Computed values

Calculations on one impact of a neutral 50 eV Ar atom on Si(100)-2×1 fully covered by Cl-Si-Si-Cl dimers (incident along the normal, aimed at a point 0.1 Å from the highest atom, which is Cl, on a line that passes 0.10 Å from Cl 1.9 Å above the top and 0.67 Å from Si at the top, slab at 0 K) with PBEsol on r2SCAN geometries (remark: not checked against measurements; one trajectory, not a mean) yield an energy of the relaxed post-impact slab and all outgoing species at rest, relative to the initial slab plus the isolated projectile of 7.90 eV.
Calculations on one impact of a neutral 25 eV Ar atom on clean monoclinic HfO2(-111) surface (incident along the normal, aimed at a point 0.1 Å from the highest atom, which is O, on a line that passes 0.10 Å from O at the top and 1.82 Å from Hf 0.9 Å below the top, slab at 0 K) with PBEsol on r2SCAN geometries (remark: not checked against measurements; one trajectory, not a mean) yield an energy of the relaxed post-impact slab and all outgoing species at rest, relative to the initial slab plus the isolated projectile of 1.74 eV.